Computed values

[DFT (r2SCAN)] tetragonal Ga₂CuTi (space group P4/mmm): ΔH_f = -0.40 eV atom⁻¹
[DFT (r2SCAN)] orthorhombic Rh₄La₃Ge₄ (space group Immm): ΔH_f = -0.99 eV atom⁻¹
[DFT (r2SCAN)] Li3Au13 (space group Im-3m): ΔH_f = -0.27 eV atom⁻¹
[DFT (r2SCAN)] rhombohedral MgTm₂C (space group R3̄m): ΔH_f = -0.38 eV atom⁻¹
[r2SCAN+rVV10] Ni3Bi2Se2 (space group C2/m): ΔH_f = -0.25 eV atom⁻¹
[r2SCAN+U+rVV10] rhombohedral Mn₃Rb₂Br₈ (space group R3̄m): ΔH_f = -1.46 eV atom⁻¹
[DFT (r2SCAN)] tetragonal Rh₂SrAs₂ (space group I4/mmm): ΔH_f = -0.90 eV atom⁻¹
[DFT (r2SCAN)] monoclinic Cu₂Ca₅ (space group C2/c): ΔH_f = -0.04 eV atom⁻¹
[DFT (r2SCAN)] tetragonal TaYGe (space group P4/nmm): ΔH_f = -0.70 eV atom⁻¹
[DFT (r2SCAN)] Ag2InGaO4 (space group P2/m): ΔH_f = -1.30 eV atom⁻¹
[r2SCANh] rhombohedral GaCdSbS (space group R3m): ΔH_f = -0.54 eV atom⁻¹
[DFT (r2SCAN)] orthorhombic InHg₂CuS₄ (space group Pmn2₁): ΔH_f = -0.42 eV atom⁻¹
[hybrid DFT (HSE06)] tetragonal SnCa₃Te₄ (space group P4/mmm): ΔH_f = -1.44 eV atom⁻¹
[r2SCAN+D4] tellurobismuthite (Bi₂Te₃): ΔH_f = -0.27 eV atom⁻¹; vs experimental value: formation enthalpy -77.4 kJ/mol, or -0.16 eV/atom (298 K)
[DFT (r2SCAN)] Hf2Ag2Au (space group Cmcm): ΔH_f = -0.17 eV atom⁻¹
[r2SCAN+rVV10] Sr2Cu2ZnO2S2 (space group I4/mmm): ΔH_f = -1.69 eV atom⁻¹